DFT results

Task: estimate the r²SCAN+rVV10 result for monoclinic ErK₂Te₄Y (P2/m).
Answer: electron DOS mass m_de 1.1 m0, effective density of states in the conduction band at 300 K 2.9e+19 cm^-3, energy difference between the first and second conduction bands 0.01 eV, m_h 0.52 m0, hole density-of-states effective mass 1.0 m0 and 300 K effective density of valence-band states N_V 2.5e+19 cm^-3

Q: What does r²SCAN give for Ag3Zn2F7 (I4/mmm)?
A: The electron DOS mass m_de is 0.44 m0, the effective density of states in the conduction band at 300 K is 7.3e+18 cm^-3, the energy difference between the first and second conduction bands is 1.89 eV, the m_h is 7.8 m0, the hole density-of-states effective mass is 13 m0 and the 300 K effective density of valence-band states N_V is 1.2e+21 cm^-3.

Q: What does r²SCAN give for monoclinic O₆PuRbU (C2/m)?
A: The electron DOS mass m_de is 13 m0, the effective density of states in the conduction band at 300 K is 1.2e+21 cm^-3, the energy offset of the next same-spin conduction band is 0.00 eV, the ΔE from CBM to opposite-spin CBM is 0.32 eV, the m_h is 5.7 m0 and the hole density-of-states effective mass is 4.9 m0.

Q: What does r²SCAN give for La4As2O4S5 (P1)?
A: The electron DOS mass m_de is 4.6 m0, the effective density of states in the conduction band at 300 K is 2.5e+20 cm^-3, the energy difference between the first and second conduction bands is 0.17 eV, the m_h is 3.5 m0, the hole density-of-states effective mass is 5.7 m0 and the 300 K effective density of valence-band states N_V is 3.4e+20 cm^-3.

Task: estimate the r²SCAN+rVV10 result for orthorhombic BaBr₃Tl (Cmcm).
Answer: electron DOS mass m_de 0.59 m0, effective density of states in the conduction band at 300 K 1.1e+19 cm^-3, energy difference between the first and second conduction bands 0.61 eV, m_h 2.1 m0, hole density-of-states effective mass 1.8 m0 and 300 K effective density of valence-band states N_V 6e+19 cm^-3

Q: What does r²SCAN give for monoclinic O₁₂Pu₄Rb (C2/m)?
A: The electron DOS mass m_de is 1.6 m0, the effective density of states in the conduction band at 300 K is 5.3e+19 cm^-3, the energy offset of the next same-spin conduction band is 0.32 eV, the ΔE from CBM to opposite-spin CBM is 0.88 eV, the m_h is 3.8 m0 and the hole density-of-states effective mass is 3.4 m0.

Task: estimate the r²SCAN+rVV10 result for RbNaTiBr6 (P312).
Answer: electron DOS mass m_de 9.3 m0, effective density of states in the conduction band at 300 K 7.1e+20 cm^-3, energy difference between the first and second conduction bands 0.00 eV, m_h 19 m0, hole density-of-states effective mass 21 m0 and 300 K effective density of valence-band states N_V 2.3e+21 cm^-3

Task: estimate the r²SCAN result for monoclinic F₈K₂Ti (C2/m).
Answer: electron DOS mass m_de 21 m0, effective density of states in the conduction band at 300 K 2.3e+21 cm^-3, energy difference between the first and second conduction bands 1.75 eV, m_h 10 m0, hole density-of-states effective mass 11 m0 and 300 K effective density of valence-band states N_V 9.6e+20 cm^-3

Q: What does r²SCAN+U give for orthorhombic manganese(II) metasilicate (MnSiO₃) (Pbcn)?
A: The electron DOS mass m_de is 0.46 m0, the effective density of states in the conduction band at 300 K is 7.8e+18 cm^-3, the energy offset of the next same-spin conduction band is 1.16 eV, the m_h is 11 m0, the hole density-of-states effective mass is 9.8 m0 and the 300 K effective density of valence-band states N_V is 7.7e+20 cm^-3.

Q: What does r²SCAN+rVV10 give for triclinic C₁₁H₁₀BF₂IN₂ (P1̄)?
A: The electron DOS mass m_de is 6.8 m0, the effective density of states in the conduction band at 300 K is 4.4e+20 cm^-3, the energy difference between the first and second conduction bands is 0.03 eV, the m_h is 7.9 m0, the hole density-of-states effective mass is 8.6 m0 and the 300 K effective density of valence-band states N_V is 6.3e+20 cm^-3.

Q: What does r²SCAN give for HoNbO4 (C2/c)?
A: The electron DOS mass m_de is 3.6 m0, the effective density of states in the conduction band at 300 K is 1.7e+20 cm^-3, the energy difference between the first and second conduction bands is 0.00 eV, the m_h is 2.3 m0, the hole density-of-states effective mass is 2.8 m0 and the 300 K effective density of valence-band states N_V is 1.2e+20 cm^-3.

Q: What does r²SCAN+rVV10 give for monoclinic Fr₂NpS₃ (C2/c)?
A: The electron DOS mass m_de is 11 m0, the effective density of states in the conduction band at 300 K is 9.4e+20 cm^-3, the energy offset of the next same-spin conduction band is 0.00 eV, the ΔE from CBM to opposite-spin CBM is 1.05 eV, the m_h is 2.9 m0 and the hole density-of-states effective mass is 5.0 m0.

Q: What does r²SCAN+rVV10 give for cubic rubidium hexachlorotechnetate (Rb₂TcCl₆) (Fm3̄m)?
A: The electron DOS mass m_de is 3.3 m0, the effective density of states in the conduction band at 300 K is 1.5e+20 cm^-3, the energy offset of the next same-spin conduction band is 0.11 eV, the m_h is 2.5 m0, the hole density-of-states effective mass is 3.6 m0 and the 300 K effective density of valence-band states N_V is 1.7e+20 cm^-3.

Q: What does r²SCAN give for tetragonal CuKNa₄O₂S (P4/mmm)?
A: The electron DOS mass m_de is 0.83 m0, the effective density of states in the conduction band at 300 K is 1.9e+19 cm^-3, the energy difference between the first and second conduction bands is 2.00 eV, the m_h is 11 m0, the hole density-of-states effective mass is 13 m0 and the 300 K effective density of valence-band states N_V is 1.2e+21 cm^-3.

Q: What does r²SCAN give for Tl3As2F9 (P-3m1)?
A: The electron DOS mass m_de is 2.1 m0, the effective density of states in the conduction band at 300 K is 7.7e+19 cm^-3, the energy difference between the first and second conduction bands is 0.37 eV, the m_h is 1.2 m0, the hole density-of-states effective mass is 1.3 m0 and the 300 K effective density of valence-band states N_V is 3.6e+19 cm^-3.

Task: estimate the r²SCAN result for NaBiCd2F8 (I4/mmm).
Answer: electron DOS mass m_de 1.0 m0, effective density of states in the conduction band at 300 K 2.5e+19 cm^-3, energy difference between the first and second conduction bands 1.75 eV, m_h 3.9 m0, hole density-of-states effective mass 6.3 m0 and 300 K effective density of valence-band states N_V 4e+20 cm^-3

Task: estimate the r²SCAN result for Ca3AlN3 (Cmce).
Answer: electron DOS mass m_de 1.6 m0, effective density of states in the conduction band at 300 K 5e+19 cm^-3, energy difference between the first and second conduction bands 0.30 eV, m_h 1.7 m0, hole density-of-states effective mass 2.6 m0 and 300 K effective density of valence-band states N_V 1e+20 cm^-3

Q: What does r²SCAN give for tetragonal LiO₆OsW (P4₂nm)?
A: The electron DOS mass m_de is 5.7 m0, the effective density of states in the conduction band at 300 K is 3.4e+20 cm^-3, the energy offset of the next same-spin conduction band is 0.00 eV, the m_h is 3.0 m0, the hole density-of-states effective mass is 6.8 m0 and the 300 K effective density of valence-band states N_V is 4.5e+20 cm^-3.

Q: What does r²SCAN+rVV10 give for monoclinic Ag₃Cd₂Cl₈ (C2/m)?
A: The electron DOS mass m_de is 11 m0, the effective density of states in the conduction band at 300 K is 9.5e+20 cm^-3, the energy offset of the next same-spin conduction band is 2.30 eV, the m_h is 3.2 m0, the hole density-of-states effective mass is 4.5 m0 and the 300 K effective density of valence-band states N_V is 2.4e+20 cm^-3.

Task: estimate the r²SCAN+U result for monoclinic F₄MnZn (Cc).
Answer: electron DOS mass m_de 0.48 m0, effective density of states in the conduction band at 300 K 8.4e+18 cm^-3, energy offset of the next same-spin conduction band 2.29 eV, m_h 6.0 m0, hole density-of-states effective mass 15 m0 and 300 K effective density of valence-band states N_V 1.4e+21 cm^-3

Q: What does r²SCAN give for cubic Cs₂F₆NaNd (Fm3̄m)?
A: The electron DOS mass m_de is 0.46 m0, the effective density of states in the conduction band at 300 K is 7.9e+18 cm^-3, the energy difference between the first and second conduction bands is 0.58 eV, the m_h is 19 m0, the hole density-of-states effective mass is 45 m0 and the 300 K effective density of valence-band states N_V is 7.5e+21 cm^-3.

Q: What does r²SCAN give for BaScIO6 (P312)?
A: The electron DOS mass m_de is 0.70 m0, the effective density of states in the conduction band at 300 K is 1.5e+19 cm^-3, the energy difference between the first and second conduction bands is 2.76 eV, the m_h is 6.9 m0, the hole density-of-states effective mass is 11 m0 and the 300 K effective density of valence-band states N_V is 9.2e+20 cm^-3.

Task: estimate the r²SCAN result for monoclinic AgInO₅Se (C2/c).
Answer: electron DOS mass m_de 0.35 m0, effective density of states in the conduction band at 300 K 5.1e+18 cm^-3, energy difference between the first and second conduction bands 2.06 eV, m_h 4.1 m0, hole density-of-states effective mass 3.8 m0 and 300 K effective density of valence-band states N_V 1.9e+20 cm^-3

Q: What does r²SCAN+rVV10 give for tetragonal GeK₂MgSe₄ (I4̄2m)?
A: The electron DOS mass m_de is 0.57 m0, the effective density of states in the conduction band at 300 K is 1.1e+19 cm^-3, the energy difference between the first and second conduction bands is 2.08 eV, the m_h is 1.0 m0, the hole density-of-states effective mass is 3.6 m0 and the 300 K effective density of valence-band states N_V is 1.7e+20 cm^-3.

Q: What does r²SCAN+U give for orthorhombic CoF₆Fr₂Rb (Immm)?
A: The electron DOS mass m_de is 19 m0, the effective density of states in the conduction band at 300 K is 2.1e+21 cm^-3, the energy offset of the next same-spin conduction band is 0.19 eV, the m_h is 11 m0, the hole density-of-states effective mass is 8.8 m0 and the 300 K effective density of valence-band states N_V is 6.6e+20 cm^-3.

Q: What does r²SCAN+U give for tetragonal Cd₂F₈MnSr (I4̄)?
A: The electron DOS mass m_de is 0.31 m0, the effective density of states in the conduction band at 300 K is 4.3e+18 cm^-3, the energy offset of the next same-spin conduction band is 3.94 eV, the ΔE from CBM to opposite-spin CBM is 0.19 eV, the m_h is 31 m0 and the hole density-of-states effective mass is 12 m0.

Q: What does r²SCAN+rVV10 give for trigonal Cl₆CsHoPb (P312)?
A: The electron DOS mass m_de is 2.5 m0, the effective density of states in the conduction band at 300 K is 1e+20 cm^-3, the energy difference between the first and second conduction bands is 0.13 eV, the m_h is 8.8 m0, the hole density-of-states effective mass is 8.5 m0 and the 300 K effective density of valence-band states N_V is 6.3e+20 cm^-3.

Task: estimate the r²SCAN result for FrBrF4 (Immm).
Answer: electron DOS mass m_de 3.8 m0, effective density of states in the conduction band at 300 K 1.9e+20 cm^-3, energy difference between the first and second conduction bands 0.02 eV, m_h 4.7 m0, hole density-of-states effective mass 5.7 m0 and 300 K effective density of valence-band states N_V 3.4e+20 cm^-3

Q: What does r²SCAN+rVV10 give for rhombohedral ISb₂Te (R3̄m)?
A: The electron DOS mass m_de is 0.19 m0, the effective density of states in the conduction band at 300 K is 2.1e+18 cm^-3, the energy difference between the first and second conduction bands is 0.26 eV, the m_h is 0.56 m0, the hole density-of-states effective mass is 1.0 m0 and the 300 K effective density of valence-band states N_V is 2.5e+19 cm^-3.

Task: estimate the r²SCAN result for BeCdGe2P4 (I-4).
Answer: electron DOS mass m_de 0.48 m0, effective density of states in the conduction band at 300 K 8.3e+18 cm^-3, energy difference between the first and second conduction bands 0.11 eV, m_h 0.38 m0, hole density-of-states effective mass 0.91 m0 and 300 K effective density of valence-band states N_V 2.2e+19 cm^-3

Q: What does r²SCAN+rVV10 give for Cs2Ag2PbBr6 (C2/m)?
A: The electron DOS mass m_de is 0.38 m0, the effective density of states in the conduction band at 300 K is 5.9e+18 cm^-3, the energy difference between the first and second conduction bands is 1.22 eV, the m_h is 1.2 m0, the hole density-of-states effective mass is 1.9 m0 and the 300 K effective density of valence-band states N_V is 6.6e+19 cm^-3.

Task: estimate the r²SCAN result for SrUO4 (R-3m).
Answer: electron DOS mass m_de 14 m0, effective density of states in the conduction band at 300 K 1.3e+21 cm^-3, energy difference between the first and second conduction bands 0.12 eV, m_h 1.9 m0, hole density-of-states effective mass 6.4 m0 and 300 K effective density of valence-band states N_V 4e+20 cm^-3